Calculations on BaPt intermetallic [#194] with r2SCAN yield a Δa/a (%) per 1% ΔV/V of 0.40 and a percent change in lattice parameter c per 1% change in volume of 0.20.
Calculations on BaZr3O4F6 [Fm-3m] (at 600 K) with r2SCAN yield a cubic anharmonic force as a percentage of the harmonic force at classical thermal displacements of 18, a four-phonon scattering as a percentage of all scattering of heat-carrying phonons of 10 and a percentage contribution of tunneling to thermal conductivity of 27.
Calculations on the zinc platinum fluoride ZnPtF$_6$ [#163] with r2SCAN yield a root mean square atomic displacement (Zn, ∥ c, 298 K) of 0.086 Å, a root mean square atomic displacement (Zn, ⊥ c, 298 K) of 0.091 Å, a root mean square atomic displacement (Pt, ∥ c, 298 K) of 0.072 Å, a root mean square atomic displacement (Pt, ⊥ c, 298 K) of 0.077 Å, a root mean square atomic displacement (F, ∥ c, 298 K) of 0.113 Å and a root mean square atomic displacement (F, ⊥ c, 298 K) of 0.107 Å.
With r2SCAN, we obtain for Ti4GeSi3 [P21/m] a F$_{vib}$(50 K) of 51 meV atom⁻¹, a F$_{vib}$(100 K) of 50 meV atom⁻¹, a F$_{vib}$(200 K) of 40 meV atom⁻¹, a F$_{vib}$(298 K) of 22 meV atom⁻¹, a F$_{vib}$(600 K) of -73 meV atom⁻¹ and a F$_{vib}$(1000 K) of -257 meV atom⁻¹.
Calculations on the erbium magnesium selenide Er$_2$MgSe$_4$ [#227] with r²SCAN+rVV10 yield an Er-projected mean phonon frequency of 103 1/cm, a Mg-projected mean phonon frequency of 231 1/cm and a Se-projected mean phonon frequency of 141 1/cm.
Calculations on the mercury cadmium telluride HgCdTe$_2$ [#8] with r²SCAN+rVV10 and r²SCAN (remark: signs depend on the cell's orientation) yield a d$_{31}$ of 3.3 pC/N, a d$_{32}$ of -1.8 pC/N, a d$_{33}$ of -2.4 pC/N and a d$_{35}$ of -2.0 pC/N.
With r2SCAN, we obtain for the magnesium scandium niobium oxide Mg$_2$ScNbO$_6$ [#146] (at a temperature of 300 K) a phonon frequency below which 50% of the heat is carried of 83 1/cm and a phonon frequency below which 90% of the heat is carried of 196 1/cm.
With r2SCAN, we obtain for ScAgTe$_2$O$_8$ [#65] (at a temperature of 600 K) a cubic anharmonic force as a percentage of the harmonic force at classical thermal displacements of 22, a four-phonon scattering as a percentage of all scattering of heat-carrying phonons of 15 and a percentage contribution of tunneling to thermal conductivity of 17.
Calculations on HfGaSbO$_6$ [#102] with r2SCAN yield a low-frequency dielectric constant of 15.7.
Calculations on CaSb2Te4 [R-3m] with r²SCAN + spin-orbit coupling (remark: The undoped crystal's own electrons and holes change the coefficient by 10 μV/K or more up to 10¹⁸ per cm³ at 600 K and up to 10¹⁹ at 900 K, and the second set's often at heavier doping and lower temperature too. Those values, of which some even have their sign reversed, hang on the gap, and on giving electrons and holes the same relaxation time. r2SCAN usually makes a gap too narrow. HSE06 gives these bands a gap of 0.53 eV) yield an intrinsic σ/τ at 300 K of 0.00082 ×10¹⁸ per Ω m s, an intrinsic σ/τ at 600 K of 0.073 ×10¹⁸ per Ω m s and an intrinsic σ/τ at 900 K of 0.41 ×10¹⁸ per Ω m s.
With r²SCAN + spin-orbit coupling, we obtain for the yttrium niobium nitride YNbN$_2$ [#194] (remark: The undoped crystal's own electrons and holes change the coefficient by 10 μV/K or more up to 10¹⁸ per cm³ at 300 K, up to 10¹⁹ at 600 K and up to 10²⁰ at 900 K, and the second set's often at heavier doping and lower temperature too. Those values, of which some even have their sign reversed, hang on the gap, and on giving electrons and holes the same relaxation time. r2SCAN usually makes a gap too narrow. HSE06 gives these bands a gap of 0.35 eV) a 300 K intrinsic carrier concentration of 1.5e+18 cm^-3, a 600 K intrinsic carrier concentration of 8.9e+18 cm^-3 and a 900 K intrinsic carrier concentration of 2.3e+19 cm^-3.
With r2SCAN, we obtain for MoPt2-type VPt2 [Immm] a F$_{vib}$(50 K) of 28 meV atom⁻¹, a F$_{vib}$(100 K) of 24 meV atom⁻¹, a F$_{vib}$(200 K) of 5 meV atom⁻¹, a F$_{vib}$(298 K) of -26 meV atom⁻¹, a F$_{vib}$(600 K) of -165 meV atom⁻¹ and a F$_{vib}$(1000 K) of -407 meV atom⁻¹.
With r2SCAN, we obtain for Hf2Se [P63/mmc] an electrical resistivity along the a axis at 300 K of 50 μΩ cm and a c-axis resistivity at 300 K of 130 μΩ cm.
Calculations on the gallium chromium selenide GaCr$_4$Se$_8$ [#216] with r2SCAN yield a largest phonon frequency in the Brillouin zone of 283 1/cm, a phonon band centre of 166 1/cm, a Debye temperature θ$_D$ from the average phonon frequency of 319 K, a widest gap in the phonon density of states of 20 1/cm, an energy of zero-point lattice vibrations of 31.0 meV atom⁻¹ and a c$_V$(298 K) of 0.335 J/g·K.
Calculations on Cu$_2$Ba$_3$Rb$_2$Sb$_2$S$_{10}$ [#12] with r²SCAN + spin-orbit coupling (remark: The undoped crystal's own electrons and holes change the coefficient by 10 μV/K or more up to 10¹⁸ per cm³ at 900 K, and the second set's often at heavier doping and lower temperature too. Those values hang on the gap, and on giving electrons and holes the same relaxation time. r2SCAN usually makes a gap too narrow. HSE06 gives these bands a gap of 2.30 eV) yield an intrinsic S at T = 900 K (DOS scattering model) of -426 μV K⁻¹.
Calculations on Fe3Si [Fm-3m] with r2SCAN yield a F$_{vib}$(50 K) of 44 meV atom⁻¹, a F$_{vib}$(100 K) of 42 meV atom⁻¹, a F$_{vib}$(200 K) of 30 meV atom⁻¹, a F$_{vib}$(298 K) of 8 meV atom⁻¹, a F$_{vib}$(600 K) of -98 meV atom⁻¹ and a F$_{vib}$(1000 K) of -298 meV atom⁻¹.